Calculated properties

GeC (R-3m), (11-20) surface, 13.0 Å film by PET-OMat-S (machine-learned potential) => surface energy σ 1.50 J m⁻²
Pd2Ni3 (C2/m), (100) surface, 11.2 Å film by DFT-PBE => surface energy σ 1.81 J m⁻²
InGa3Se2S2 (P3m1, #156), Pb incorporated on the Ga sublattice (Pb(Ga)) (next to 1 In and 3 Se), sublattice concentration 1/12 by HSEsol (remark: doubtful) => calculated largest gap near EF 0.563 eV, net spin magnetisation per cell 0.496 Bohr magnetons, largest on-site spin moment 0.087 Bohr magnetons
Pt2Ni2SiGe3 (Pm, #6), neutral missing Pt atom (V(Pt)) (next to 4 Ge, 4 Ni and 2 Si), 32-atom cell, μi = μi(pure element) by DFT-PBEsol => E_f 1.66 eV
CuGaPCl (R3m, #160) by DFT-PBE => formation energy -0.43 eV atom⁻¹
Cs3RbAu4 (Im-3m) by PET-MAD-S 1.6 (machine-learned potential) => incompressibility 12 GPa
ThS (Fm-3m), (110) surface, 10.0 Å film by SevenNet-0 (machine-learned potential) => surface energy σ 0.82 J m⁻²
Sb4S3Te3 (Cm), neutral S-on-Te antisite (site 2 of 3), 30-atom cell, from the pure elements by DFT (LDA) (remark: doubtful: it includes the strain energy of another functional's geometry) => E_f -0.27 eV